According to r2SCAN, a (010) film of CdNiF4 (about 10 Å thick ({110} on the underlying tetragonal axes), with H for the outermost F) has a net magnetization of 0.33 μB per atom.
At the WC level, triclinic Ag3Cu4 in P1 shows a density of states within about 0.4 eV of the Fermi energy of 0.284 states/eV per atom.
At the ωB97X level, the P_O defect (site 2 of 2) in orthorhombic strontium zirconium trioxide in Pnma (1 out of 24) (remark: doubtful) shows a theoretical maximum gap around the Fermi energy of 6.658 eV.
According to LDA, the (11-20) face of trigonal In3GaPAs3 in P3m1 (d_slab = 10.5 Å) has a VBM depth below vacuum of 5.27 eV.
At the SevenNet-l3i5 (machine-learned potential) level, rhombohedral MgBe2Zn2S5 in R3m shows a stiffness matrix element C44 of 23.37 GPa, an isotropic Poisson ratio (VRH) of 0.325, a polycrystalline longitudinal sound velocity of 6.233 km s⁻¹, a shear sound speed (polycrystalline) of 3.172 km s⁻¹ and a Debye temperature (elastic) of 401.0 K.
At the PBEsol level, tetragonal La2AgCu in P4/mmm shows an enthalpy of formation of -0.15 eV atom⁻¹.
At the mBEEF level, the (100) face of orthorhombic Ga2Al3PAs4 in Imm2 (d_slab = 8.0 Å) shows a VBM depth below vacuum of 5.71 eV.
According to PBEsol, the Te_Ir defect in rutile-type iridium(IV) oxide (1 out of 16) has an energy of substitution of 0.90 eV.